Computed values

amorphous mixed oxide of indium, gallium and zinc in the atomic proportions 4:1:1, O atom (neighbours In at 2.03 Å (which has 5 O), In at 2.12 Å (5 O), In at 2.17 Å (5 O); 2.7 Å from the defect) at an O vacancy (charge 0; the missing O was bonded to 3 In; nearest metals In at 1.7 Å, In at 2.1 Å, In at 2.5 Å, In at 3.1 Å and In at 3.1 Å), 1 eV smearing, energy calibration from the experimental ZnO peak position by r²SCAN with a full core hole (remark: not checked against measurements; a learned potential made the glass; it may ionize in a larger cell) -> peak cross-section of the O K-edge absorption (1st of 4 peaks) 0.92 Mb, peak cross-section of the O K-edge absorption (2nd of 4 peaks) 0.72 Mb, peak cross-section of the O K-edge absorption (3rd of 4 peaks) 0.75 Mb, peak cross-section of the O K-edge absorption (4th of 4 peaks) 0.48 Mb
N vacancy plus O close to the interface between SiO2 and a polar face of GaN, SiO2/GaN interface 2, nitrogen-polar (000-1) orientation of the GaN, 5.9 Å into the GaN by HISS (remark: one site in one model; an unsure charge correction; not checked against measurements) -> binding energy (positive if bound) relative to a free O atom (Fermi level at the VBM of GaN) 6.18 eV
SiF3I on Co/Si-terminated CoSi2(110) by optB88-vdW//rev-vdW-DF2 (remark: the same calculation in rev-vdW-DF2 missed its lab check on binding energies) -> harmonic free energy of adsorption at 10 Pa (200 °C) 0.64 eV, harmonic free energy of adsorption at 10 Pa (300 °C) 0.88 eV, harmonic free energy of adsorption at 10 Pa (400 °C) 1.12 eV
amorphous mixed oxide of indium, gallium and zinc in the atomic proportions 1:3:6, O atom (bonded to 1 In, 1 Ga and 1 Zn at 1.82 to 2.21 Å), sample 6, generated by quenching, no defect introduced by r2SCAN (remark: such values missed their lab check; a learned potential made the glass) -> quadrupole coupling C_Q of ¹⁷O 3.63 MHz, field-gradient asymmetry η 0.37
amorphous In-Ga-Zn oxide (In:Ga:Zn = 4:2:3), O atom (bonded to 3 In and 1 Zn; 2.56 Å from the defect) at an O vacancy with one H 3.5 Å away (charge -1; as H on metal; the missing O was bonded to 3 In and 1 Zn; the metals nearest to the vacant site are In at 1.9 Å, In at 2.2 Å, In at 2.2 Å, In at 2.4 Å and Zn at 2.9 Å) by HSE06 on r²SCAN geometries (remark: such values missed their lab check; a learned potential made the glass; it may ionize in a larger cell; metals trap two of the electrons, and in HSE06 such forms are almost never as stable as charge +1; the sign means little, as η is near 1) -> quadrupole coupling C_Q of ¹⁷O -3.41 MHz
p(2×2) asymmetric-dimer reconstruction of clean Ge(100), surface Ge atom (bonded to 3 Ge, and to I of the adsorbate; 0.5 Å below the adsorbate-free surface's top heavy atom) beside reacted HI (split into I (on Ge) and H (on Ge)), at a coverage of 0.78/nm² by r²SCAN+rVV10 (remark: other products may be lower) -> shortest bond length Ge-Ge 2.46 Å, longest bond length Ge-Ge 2.51 Å, bond length Ge-I (to the adsorbate) 2.56 Å
monoclinic ZrO2 (P21/c), point defect Se_O, O site, CN = 3 (Zr), d_avg = 2.09 Å, M = 0 μB (q = 0), 1 μB (q = -1) by HISS (remark: from an extrapolated curve; such values missed their lab check) -> relaxation energy (charge -1, from the geometry of charge 0) 0.73 eV, Huang Rhys factor (charge -1, from the geometry of charge 0) 15
amorphous Si2N2O with NH2, OH and NH surface densities of 1.7, 3.4 and 3.4 nm⁻², respectively, etch step (*NH)2(*O)SiF + H2O(g) → (*NH)2SiF(OH) + *OH (H2O breaking the Si-O back bond), 1.18 nm² cell, at the silicon atom that initially has bonds of 1.59 Å to fluorine, 1.64 Å to oxygen and 1.69 and 1.71 Å to nitrogen and loses the 1.64 Å bond by r²SCAN+rVV10 (remark: its edge-sharing tetrahedra may be unusually reactive; one patch of a glass that a learned potential made; one site of one small amorphous model; the surface is metastable, as it has a lower form) -> change in the cell's outward dipole (with the products adsorbed, from the surface before the step) -0.30 e Å